Calculated properties

Task: estimate the DFT-LDA result for platinum manganese (Pmma) (remark: not the ground state; doubtful: it relaxed to a cell whose proportions differ from the given one's by over 8%).
Answer: ΔE_f -0.09 eV atom⁻¹